First-principles data

| formula | system | functional | remark | trap energy E<sub>T</sub> − E<sub>V</sub> for the +3/+2 transition, with respect to the In<sub>0.5</sub>Ga<sub>0.5</sub>As valence band [eV] | (+3/+2) charge transition level below the CBM of In<sub>0.5</sub>Ga<sub>0.5</sub>As [eV] | ε(+3/+2) − E<sub>VBM</sub>, a-Al<sub>2</sub>O<sub>3</sub> [eV] | trap depth below the conduction band of amorphous Al<sub>2</sub>O<sub>3</sub>, +3/+2 transition [eV] |
|---|---|---|---|---|---|---|---|
| an In vacancy near the interface of Al2O3 on As-terminated In0.5Ga0.5As(001) | 8.4 Å into the In0.5Ga0.5As from interface 2, the lower As-terminated (001) face of In0.5Ga0.5As against Al2O3, at a site bonded to 4 As | HSE06 hybrid DFT | one site in one model; a metastable level; the defect moves or rebonds away from this site; this method missed its lab check | 0.34 | 0.18 | 3.93 | 1.51 |